Calculated properties

- WVO4 (space group P-421m): DFT (LDA) electronic DOS in a window of about ±0.4 eV centered on the Fermi energy 0.415 states/eV per atom
- Sr$_{2}$Ca$_{3}$LaTe$_{6}$ (space group C2/m, no. 12), point defect K$_\text{Sr}$, substitution level 1/6: DFT-PBEsol electronic DOS in a window of about ±0.4 eV centered on the Fermi energy 0.210 states/eV per atom
- CaYSn$_{2}$ (space group P4/mmm, no. 123): r²SCAN+D3(BJ)-ATM+SOC electronic DOS in a window of about ±0.4 eV centered on the Fermi energy 0.560 states/eV per atom
- MgAg$_{2}$Sn (space group P4/mmm, no. 123), point defect Al$_\text{Sn}$, substitution level 1/8: r²SCAN+SOC electronic DOS in a window of about ±0.4 eV centered on the Fermi energy 0.278 states/eV per atom
- Ru$_{2}$IrCuAl$_{4}$ (space group P4/mmm, no. 123), neutral point defect v$_\text{Ir}$, 32 atoms/cell: DFT-PBEsol electronic DOS in a window of about ±0.4 eV centered on the Fermi energy 0.319 states/eV per atom
- La$_{3}$TiPd$_{12}$ (space group P4/mmm, no. 123): r²SCAN+SOC electronic DOS in a window of about ±0.4 eV centered on the Fermi energy 0.272 states/eV per atom
- Sr2MgAg (space group Fm-3m): r²SCAN+SOC electronic DOS in a window of about ±0.4 eV centered on the Fermi energy 0.786 states/eV per atom
- La2Ni (space group C2/m), neutral O interstitial, 30-atom cell: hybrid DFT (HSE06) electronic DOS in a window of about ±0.4 eV centered on the Fermi energy 0.873 states/eV per atom
- La$_{2}$PtPdP$_{2}$ (space group P$\bar{6}$m2, no. 187), neutral point defect H$_\text{i}$, 24 atoms/cell: DFT (r2SCAN) electronic DOS in a window of about ±0.4 eV centered on the Fermi energy 0.259 states/eV per atom
- FeZn13 (space group C2/m): DFT (LDA) electronic DOS in a window of about ±0.4 eV centered on the Fermi energy 0.286 states/eV per atom
- SrAgGe$_{3}$ (space group I4mm, no. 107), neutral point defect v$_\text{Sr}$, 25 atoms/cell: DFT (r2SCAN) electronic DOS in a window of about ±0.4 eV centered on the Fermi energy 0.306 states/eV per atom
- TaFe4Au (space group F-43m), neutral Ta vacancy, 24-atom cell: DFT-PBEsol electronic DOS in a window of about ±0.4 eV centered on the Fermi energy 0.865 states/eV per atom, spin polarization near the Fermi level -17.13 %, total magnetic moment per cell 28.57 μ_B, maximum site-projected spin moment 1.922 μ_B
- SrCaN$_{4}$ (space group C2, no. 5): optB88-vdW electronic DOS in a window of about ±0.4 eV centered on the Fermi energy 0.451 states/eV per atom
- Ge$_{3}$Si$_{5}$C$_{6}$ (space group Cm, no. 8), neutral point defect v$_\text{Si}$ (site 4 of 5), 42 atoms/cell: hybrid DFT (HSE06) electronic DOS in a window of about ±0.4 eV centered on the Fermi energy 0.044 states/eV per atom
- InRhCu10 (space group Cm): optPBE-vdW electronic DOS in a window of about ±0.4 eV centered on the Fermi energy 0.354 states/eV per atom
- Mg$_{6}$Ag$_{2}$Ga (space group P$\bar{3}$m1, no. 164), neutral point defect Ga$_\text{Ag}$, 36 atoms/cell: hybrid DFT (HSE06) electronic DOS in a window of about ±0.4 eV centered on the Fermi energy 0.269 states/eV per atom
- ZrNi$_{2}$Ge$_{3}$ (space group I4/mmm, no. 139), point defect Bi$_\text{Ge}$ (5-fold site), substitution level 1/12: hybrid DFT (HSE06) electronic DOS in a window of about ±0.4 eV centered on the Fermi energy 0.297 states/eV per atom
- SrNiSnSi (space group Pm, no. 6): AM05 electronic DOS in a window of about ±0.4 eV centered on the Fermi energy 0.471 states/eV per atom
- NbTa$_{6}$W$_{2}$ (space group Immm, no. 71): SCAN+rVV10 electronic DOS in a window of about ±0.4 eV centered on the Fermi energy 1.055 states/eV per atom
- bcc Au: PBEsol+SOC electronic DOS in a window of about ±0.4 eV centered on the Fermi energy 0.298 states/eV per atom
- TiMn3 (space group P3m1), neutral Mn vacancy (site 1 of 5), 36-atom cell: vdW-DF2 electronic DOS in a window of about ±0.4 eV centered on the Fermi energy 1.305 states/eV per atom, spin polarization near the Fermi level 0.33 %, total magnetic moment per cell 5.501 μ_B, maximum site-projected spin moment 2.450 μ_B
- Hf$_{2}$MnIr (space group Fm$\bar{3}$m, no. 225): rev-vdW-DF2 electronic DOS in a window of about ±0.4 eV centered on the Fermi energy 0.319 states/eV per atom
- S2Se2VW (space group Pm), neutral antisite vanadium on the tungsten sublattice (site 2 of 2), 24-atom host supercell: DFT-PBEsol electronic DOS in a window of about ±0.4 eV centered on the Fermi energy 0.418 states/eV per atom, spin polarization near the Fermi level -13.14 %, total magnetic moment per cell 3.219 μ_B, maximum site-projected spin moment 0.941 μ_B
- Fe$_{3}$PtNi$_{4}$ (space group I4/mmm, no. 139), point defect Ga$_\text{Pt}$, substitution level 1/4: r²SCAN-L electronic DOS in a window of about ±0.4 eV centered on the Fermi energy 0.725 states/eV per atom, spin polarization near the Fermi level -57.04 %, total magnetic moment per cell 44.85 μ_B, maximum site-projected spin moment 2.853 μ_B
- D019 WIr$_{3}$ (space group P6$_{3}$/mmc, no. 194): MS-B86bl electronic DOS in a window of about ±0.4 eV centered on the Fermi energy 0.541 states/eV per atom
- LaPd$_{2}$Sb$_{2}$ (space group Cmme, no. 67), point defect Hf$_\text{La}$, substitution level 1/6: DFT-PBEsol electronic DOS in a window of about ±0.4 eV centered on the Fermi energy 0.413 states/eV per atom
- HfTaVSi6 (space group P2), Ga substituting for Si (next to 1 Hf, 5 Si, 1 Ta and 3 V), 1 in 24: hybrid DFT (HSE06) electronic DOS in a window of about ±0.4 eV centered on the Fermi energy 0.222 states/eV per atom
- Y$_{3}$Cu$_{2}$Ga$_{9}$ (space group C2/m, no. 12), point defect Pb$_\text{Ga}$ (6-fold site), substitution level 1/18: hybrid DFT (HSE06) electronic DOS in a window of about ±0.4 eV centered on the Fermi energy 0.254 states/eV per atom
- Nb3NiSe6 (space group P6322), Co substituting for Ni, 1 in 4: DFT (r2SCAN) (remark: not the ground state) electronic DOS in a window of about ±0.4 eV centered on the Fermi energy 0.456 states/eV per atom, spin polarization near the Fermi level 10.07 %, total magnetic moment per cell 7.281 μ_B, maximum site-projected spin moment 2.135 μ_B
- tetragonal YC2 (space group I4/mmm), N substituting for C, 1 in 16: r²SCAN+rVV10 electronic DOS in a window of about ±0.4 eV centered on the Fermi energy 0.240 states/eV per atom
- Ag13In3 (space group Amm2): DFT-PBEsol (remark: doubtful) electronic DOS in a window of about ±0.4 eV centered on the Fermi energy 0.261 states/eV per atom
- CrTa$_{2}$NbC$_{4}$ (space group R3m, no. 160), point defect Mn$_\text{Nb}$, substitution level 1/4: DFT (r2SCAN) electronic DOS in a window of about ±0.4 eV centered on the Fermi energy 0.338 states/eV per atom, spin polarization near the Fermi level 18.07 %, total magnetic moment per cell 12.94 μ_B, maximum site-projected spin moment 3.304 μ_B